aqueous cleavage of the Al-N bond of [Al(OH)3-NH2]⁻ (a cluster model of AlN in an alkali) by water, extra explicit H2O: 3, medium: pure water, reaction: hydrolysis by PBE0-D3(BJ)/SMD//B3LYP-D4 (remark: this method missed its lab check; includes the metal's uptake of water; the metal may hold too few waters) -> Gibbs energy of the reactant complex relative to the separated reactants (25 °C) -50.2 kJ/mol, Gibbs energy of the transition state relative to the separated reactants (Al-N breaks, 25 °C) -44.9 kJ/mol, Gibbs energy of the product complex relative to the separated reactants (25 °C) -69.7 kJ/mol
a-InGaZnO$_4$ cooled at a rate of 270 × 10¹² K/s, In atom (bonded to 5 O; 3.69 Å from the defect) at an O vacancy (charge +2; the missing O was bonded to 1 In, 1 Ga and 1 Zn; nearest metals In at 2.6 Å, Zn at 2.7 Å, Zn at 2.8 Å, Ga at 2.9 Å and In at 3.1 Å) by HSE06 on r2SCAN geometries (remark: such values missed their lab check, which had only other elements; a learned potential made the glass; includes a lasting rearrangement of the glass) -> quadrupole coupling C_Q of ¹¹⁵In 278 MHz
wurtzite AlN with Mg on 16.7% of the cation sites and Ta on 8.33% of the cation sites, (0001) film at -3% biaxial strain, one quasi-random Al36Mg8Ta4N48 cell, uniform polarization reversal through the layered hexagonal structure by DFT-PBEsol (remark: not checked against measurements) -> switching barrier 526.1 meV per formula unit, energy of the reversed state relative to the start, with the dopants left in place 6.1 meV per formula unit, spontaneous polarization (half the charge switched along c) 141.9 μC/cm²
bare Cu(111) versus methylated amorphous SiO$_2$ (a model of SiOCH), with 2.8 Si-CH$_3$ and 1.4 OH per nm², initial uptake of bis(ethylcyclopentadienyl)ruthenium after the inhibitor 2,2,6,6-tetramethyl-3,5-heptanedione (enol) (100 Pa; a layer with a one-molecule gap in each cell wherever it stays), P$_{prec}$ = 10 Pa by transition-state theory on r2SCAN+rVV10 (no better than guessing on published processes) (remark: this method missed its lab check on sticking probabilities; first steps on ideal surfaces, not a film's selectivity; one patch of a glass that a learned potential made; the limits are for a further step that takes 1 s or no time; the slab may have a lower form; this approach missed its lab check on selectivity; uptake on Cu(111) may be too high; uptake on SiOCH may be too high) -> lower limit of log10 of the uptake rate on Cu(111) over that on SiOCH (150 °C) 11.9, upper limit of log10 of the uptake rate on Cu(111) over that on SiOCH (150 °C) 15.8
polar orthorhombic (Pca21) HfO2 with Y on 12.5% of the cation sites, Si on 6.25% of the cation sites and compensating vacancies on 3.12% of the O sites, stress-free, one quasi-random Hf26Y4Si2O62 cell, single domain, axis 1 the long one and 3 along the polarization as counted from fluorite by DFT-r2SCAN (remark: not checked against measurements; the polar phase is strongly distorted; functionals disagree widely) -> piezoelectric constant e33 -2.37 C/m²
gaseous ReBr2 by ωB97M-V//PBE0-D3(BJ) -> ground-state spin multiplicity 6
an isolated pair of neutral Se and In atoms, lowest electronic state found, classical scattering by the repulsive part of the potential, In striking Se at rest, by laboratory energy by scalar-relativistic r2SCAN (remark: not checked against measurements) -> nuclear stopping cross section (at 245 eV) 552 eV Å², nuclear stopping cross section (at 736 eV) 1070 eV Å², nuclear stopping cross section (at 2454 eV) 2000 eV Å², nuclear stopping cross section (at 7362 eV) 3130 eV Å²
NbN (space group Fm$\bar{3}$m), [111] tensile deformation with full transverse and shear relaxation by DFT-r2SCAN (remark: in r2SCAN the structure is unstable, or nearly so, even before it's strained) -> volume change (at 60% tensile strain) 31.4 %
pristine iridium (111) substrate, C atom (bonded to 3 H and N; one of 6 alike) of intact adsorbed ZrCp(NMe2)3, adsorbed at a surface density of 0.98 × 10¹⁴ per cm² by r2SCAN ΔSCF on r2SCAN+rVV10 geometries (remark: its lab check passed, but had no case like this; at best metastable, as a reacted form is lower) -> core-level C 1s binding energy (from the Fermi level, calibrated to one measured line) 285.27 eV
aqueous Si–N bond cleavage in SiF$_3$-N(SiH$_3$)$_2$ (Si3N4 cluster model) by H2O with the assistance of H$_3$PO$_4$, with 3 extra explicit water molecules and 1 M etchant, via an associative route by ωB97M-V/SMD//B3LYP-D4 (remark: this method missed its lab check; the change with temperature is unreliable; a lower path may exist; ωB97M-V's Si-N barriers are far below those from measured etch rates) -> Gibbs energy barrier at 80 °C (largest rise from the reactants or any minimum reached first) 53.0 kJ/mol, log10 of the Eyring rate per bond in s⁻¹ (80 °C, 1 mol/L of etchant) 5.0, Gibbs energy barrier at 160 °C (largest rise from the reactants or any minimum reached first) 71.9 kJ/mol, log10 of the Eyring rate per bond in s⁻¹ (160 °C, 1 mol/L of etchant) 4.3
the aqueous cleavage of the Si-N bond of Si(NH2)2-NH in the ring Si(NH2)2NH(SiH2NH)2 (a cluster model of silicon nitride) by F⁻, 3 further explicit waters, etchant at 1 mol/L, associative path by ωB97M-V/SMD//B3LYP-D4 (remark: this method missed its lab check; ωB97M-V's Si-N barriers are far below those from measured etch rates) -> Gibbs energy barrier at 25 °C (largest rise from the reactants or any minimum reached first) 78.5 kJ/mol, log10 of the Eyring rate per bond in s⁻¹ (25 °C, 1 mol/L of etchant) -1.0, log10 of the second-order Eyring rate constant per bond in L mol⁻¹ s⁻¹ (25 °C, dilute limit) -1.0
Magnéli phase Ti6O11 (space group P-1) by optB88-vdW//rev-vdW-DF2 (remark: not checked against measurements; has imaginary modes; its phonons are doubtful; open d shells are described poorly without a U) -> harmonic free energy of formation at 200 °C (from solid Ti and O2 gas at 1 bar) -2.981 eV/atom, harmonic free energy of formation at 300 °C (from solid Ti and O2 gas at 1 bar) -2.921 eV/atom, harmonic free energy of formation at 400 °C (from solid Ti and O2 gas at 1 bar) -2.863 eV/atom
α-cristobalite SiO$_2$(101) surface with 4.9 single silanol groups per nm², band of the C-C stretch of CH bonded to two C (mixed with the skeletal bend at CH bonded to two C; bend of CH bonded to two C; the 4th highest in wavenumber of 4 such; one mode per cell) at the reacting site after the step O-H* + SiPh(OMe)3 → O-SiPh(OMe)2* + MeOH, simulation cell of 1.6 nm² by r2SCAN+rVV10 (remark: not checked against measurements; the product may have lower forms) -> infrared intensity (per cell, field normal to the surface) 0.5 km/mol
θ-CuAl$_2$ (101)[010] symmetric tilt grain boundary with Mn replacing Cu, 4.34 solutes per nm² of boundary by DFT-PBEsol (remark: a lower structure of the clean boundary exists; the solute's site lies off the boundary plane; the functionals differ on the solute's moment) -> magnetic moment of the Mn solute 1.53 μB
pseudomorphic Au film on Pt(110) by DFT-PBEsol (remark: the same calculation in r2SCAN+rVV10 missed its lab check on wetting) -> energy per atom to add monolayer 1 from the unstrained bulk metal (negative if it wets) -0.50 eV, energy per atom to add monolayer 2 from the unstrained bulk metal -0.04 eV, energy per atom to add monolayer 3 from the unstrained bulk metal -0.05 eV, change in surface energy from the first monolayer, against the bulk metal -0.73 J/m², binding energy per atom of the first monolayer against free atoms (positive if bound) 4.23 eV, energy per atom to bury the first monolayer under the substrate's top layer 0.67 eV
amorphous Al$_2$O$_3$ surface with an OH density of 7.2 nm⁻², tetrakis(dimethylamido)hafnium adsorbed on a full inhibitor layer of aniline (bound by aniline + OH* → C6H6N* + H2O; 4.5 per nm²), less one molecule per cell,, 1.11 nm² supercell, gas pressure 10 Pa by transition-state theory on HSE06-D3(BJ)//r2SCAN+rVV10 (remark: not checked against measurements; one patch of a glass that a learned potential made; the slab has a lower form; with estimated vibrations) -> log10 of the equilibrium fractional coverage by the intact molecule, ignoring reactions (250 °C) -8.0